α-GeSe in Pnma, No. 62 by evGW@r2SCAN → computed Eg 1.4 eV; vs experiment: band gap = 1.1 eV (orthorhombic, indirect)
Al4BAs5 in R3m, No. 160 by GFN1-xTB (tight binding) → average volume per atom 20 Å^3/atom
Y2C electride in R-3m, No. 166 by HSE12s → average DOS within approximately ±0.4 eV of the Fermi level 0.569 states/eV per atom
ordered MgSe0.5S0.5 in P4/mmm, No. 123, m/n superlattice, m = 1, n = 1 by DFT-r2SCAN → computed Eg 2.8 eV
IrRu in Pm-3m, No. 221 by PBEsol+SOC → average DOS within approximately ±0.2 eV of the Fermi level 1.888 states/eV per atom, maximum spin magnetic moment on a single atom 0.042 μB
HfPtSi in F-43m, No. 216 by DFT-PBEsol → hole conductivity effective mass (directional harmonic mean) 0.425 m0, Voigt–Reuss–Hill shear modulus 70.28 GPa, Hill Young's modulus EH 185.9 GPa, stiffness matrix element C11 245.8 GPa, stiffness matrix element C12 139.0 GPa
BaAlGa2Si in I4mm by MS2 → average DOS within approximately ±0.4 eV of the Fermi level 0.275 states/eV per atom
ordered ZnS0.25Se0.75 in P3m1, No. 156, at 6 gigapascals by DFT-r2SCAN (remark: without LO-TO splitting) → ω_max(Γ) 348 1/cm